DFT results

## RbCuHfSe3 (space group P21/m)
r2SCAN+rVV10 results
main component V$_{zz}$ of the EFG tensor at Rb: -3.38 ×10²¹ V/m²
asymmetry parameter of the electric field gradient at Rb: 0.44
magnitude of e²qQ/h at the Rb site: 10.9 MHz
highest pure quadrupole resonance frequency of rubidium: 5.64 MHz
main component V$_{zz}$ of the EFG tensor at Cu: 2.12 ×10²¹ V/m²
asymmetry parameter of the electric field gradient at Cu: 0.07

## tetragonal CaAgAs (space group P4/nmm, No. 129)
DFT (r2SCAN) results
in-plane (ab) hole effective mass: 0.19 m_e
m*$_{h}$,∥c: 0.76 m_e